First-principles data

r2SCAN predicts that the Al$_{Cd}$ defect (site 4 of 6) in trigonal Cd$_6$STe$_5$ (space group P3m1, trigonal) (1/18 substitution) has a calculated widest gap near the Fermi level of 0.830 eV and a calculated gap between filled and empty levels of 0.000 eV.
PBEsol gives the In$_{Pb}$ defect in cubic PbNbO$_3$ (lead niobium oxide) (space group Pm$\bar{3}$m, cubic) (x_In = 25%) a density of states within about 0.4 eV of the Fermi level of 0.288 states/eV per atom.
PBEsol predicts that hexagonal SrNiCuSi (strontium nickel copper silicide) (space group P$\bar{6}$m2, hexagonal) has a volume of 18.5 Å³ per atom.
MS1 predicts that the (010) facet of monoclinic SrScCuTe$_3$ (strontium scandium copper telluride) (space group P2$_1$/m, monoclinic) (10.5 Å thick) (remark: doubtful: it includes the strain energy of another functional's geometry) has a surface energy of 0.56 J/m².
vdW-DF2 predicts that the Bi$_{S}$ defect in 1T-titanium disulfide (1/18 substitution) (remark: doubtful: it includes the strain energy of another functional's geometry) has a substitution energy of 2.65 eV.
MS0 predicts that a (110)-oriented slab of Ca$_3$Ga$_4$Si$_2$ (calcium gallium silicide) (about 8 Å thick, orientation given in the ordered crystal's axes, with yttrium in place of the outermost calcium) has a work function of 4.16 eV.
HISS predicts that the (100) surface of Ag2Cu3 (space group P4/mmm) (4.2 Å film) (remark: doubtful: it includes the strain energy of another functional's geometry) has a surface energy of 1.17 J/m².
r2SCAN gives HfSiO4 (space group I41/amd) a calculated widest gap near the Fermi level of 5.996 eV and a calculated gap between filled and empty levels of 5.996 eV. In the lab, HfSiO4 (amorphous) shows a band gap of 6.0 eV.
PBEsol predicts that a (100) film of CaNi2Ga2 (about 8 Å thick, with Eu for the outermost Ca) has a work function of 3.87 eV.
r2SCAN gives the neutral V$_{Ru}$ defect (site 1 of 5) in monoclinic Ru$_5$Pt$_7$ intermetallic (space group Cm, monoclinic) (36-atom supercell, Pt-rich conditions) a defect formation energy of 0.90 eV.
HSEsol predicts that the (001) surface of Hf2Zr3C2N3 (space group I4/mmm) (11.4 Å film) (remark: doubtful: it includes the strain energy of another functional's geometry) has a surface energy of 1.53 J/m².
HSE06 predicts that the (100) surface of In2Al3Sb5 (space group Imm2) (8.9 Å film) has an ionization potential of 5.16 eV.
PBEsol gives the (11$\bar{2}$0) facet of trigonal RbMgIrCl$_6$ (rubidium magnesium iridium chloride) (space group P312, trigonal) (9.4 Å thick) a calculated band gap of 0.84 eV.
PBEsol gives the Sb$_{P}$ defect in tetragonal MgPt$_5$P (magnesium platinum phosphide) (space group P4/mmm, tetragonal) (1/4 substitution) a substitution energy of 1.81 eV.
r2SCAN predicts that the (100) facet of orthorhombic W$_2$MoVO$_8$ (tungsten molybdenum vanadium oxide) (space group Cmm2, orthorhombic) (10.2 Å thick) (remark: doubtful) has a surface energy of 1.17 J/m².
LDA predicts that a 2D sheet of monoclinic AuTlBr$_4$ (gold thallium bromide) (space group C2/m, monoclinic) (3-layer) has an ionization potential of 6.54 eV.